Computed values

Sr$_{2}$As$_{2}$O$_{2}$Te$_{2}$Se (space group C2/m, no. 12) was studied in DFT-PBEsol (remark: doubtful), where its electron effective mass equals 0.21 mₑ. Sc6YInO12 (space group R-3) was studied in LMBJ, where its electron effective mass equals 2.57 mₑ. InKH$_{2}$F$_{4}$ (space group I422, no. 97) was studied in vdW-DF2, where its electron effective mass equals 0.93 mₑ. ThSrBr$_{6}$ (space group C2/m, no. 12) was studied in HSE06+D3(BJ), where its electron effective mass equals 0.97 mₑ. Mg$_{3}$Be$_{3}$S$_{5}$Te (space group P3m1, no. 156) was studied in DFT (r2SCAN), where its electron effective mass equals 0.60 mₑ. SrCd2O3 (space group Immm) was studied in AK13, where its electron effective mass equals 0.32 mₑ. InAl2NP2 (space group Imm2) was studied in DFT (LDA), where its electron effective mass equals 0.16 mₑ. Within DFT (r2SCAN), Ga4YBN6 (space group P3m1) is found to have an electron effective mass of 0.22 mₑ. PdKCsI$_{2}$Cl$_{2}$ (space group P2/m, no. 10) was studied in TM, where its electron effective mass equals 0.51 mₑ. Lu2MoO6 (space group I-42m) was studied in TASK, where its electron effective mass equals 3.46 mₑ. SrBaAsSbO$_{6}$ (space group Cm, no. 8) was studied in hybrid DFT (HSE06) (remark: doubtful), where its electron effective mass equals 0.33 mₑ. Zn$_{3}$MgSeTe$_{3}$ (space group R3m, no. 160) was studied in DFT (LDA), where its electron effective mass equals 0.10 mₑ. Within DFT-PBEsol, K6B2Sb2AsP (space group P1) (remark: doubtful) is found to have an electron effective mass of 0.77 mₑ. Within DFT (r2SCAN), ZnB2GeO6 (space group R-3) is found to have an electron effective mass of 0.60 mₑ. Within SCAN+rVV10, La2TeSeS (space group P2/m) is found to have an electron effective mass of 0.59 mₑ. Within DFT (r2SCAN), Pb$_{5}$SSe$_{2}$Te$_{2}$ (space group R3m, no. 160) (remark: doubtful) is found to have an electron effective mass of 0.18 mₑ. Within optPBE-vdW, RbLiCdTe2 (space group I-4m2) is found to have an electron effective mass of 0.16 mₑ. Ag$_{2}$NaCl$_{3}$ (space group Immm, no. 71) was studied in DFT (r2SCAN), where its electron effective mass equals 0.37 mₑ. Within rVV10, In$_{3}$TlF$_{4}$ (space group I4mm, no. 107) is found to have an electron effective mass of 0.32 mₑ. Ba$_{4}$Se$_{3}$SI$_{4}$ (space group C2, no. 5) was studied in DFT (r2SCAN) (remark: doubtful), where its electron effective mass equals 0.61 mₑ. Within DFT (r2SCAN), SrPb2Se3 (space group P-3m1) is found to have an electron effective mass of 0.21 mₑ. ZrSn5N8 (space group R-3m) was studied in AM05, where its electron effective mass equals 0.13 mₑ. Within MS0, TlRbI$_{2}$O$_{6}$ (space group Pm, no. 6) is found to have an electron effective mass of 0.50 mₑ. MgCdZn2Se4 (space group R3m) was studied in r2SCAN+D3(BJ), where its electron effective mass equals 0.14 mₑ.